DFT results

compound & symmetry & method & remark & E_form [eV/atom] \\
\hline
Zr6InSi & Pm-3 & rev-vdW-DF2 & - & -0.29 \\
Sn3Ge2Pb7 & Cm & r2SCAN & - & 0.17 \\
MoTlOCl4 & C2 & r2SCAN & doubtful: it includes the strain energy of another functional's geometry & -1.38 \\
W3Al2Si4 & C2 & TM & doubtful: it includes the strain energy of another functional's geometry & -0.42 \\
Ti5Mo & P-1 & r2SCAN & - & -0.03 \\
Rb2TeBr4 & I4/mmm & r2SCAN & - & -1.41 \\
CuTiSn & P63mc & WC & doubtful: it includes the strain energy of another functional's geometry & -0.28 \\
Na2AlGaSe4 & I-42m & SevenNet-l3i5+D3(BJ) (machine-learned potential) & - & -0.97 \\